Computed values

Q: What does r2SCAN+U give for KNaNi2O4 (space group P1)?
A: The bulk elastic modulus is 58 GPa.

Q: What does r²SCAN give for potassium aurate(III) (space group #64)?
A: The magnetic moment per atom is 0.0 μ_B/atom.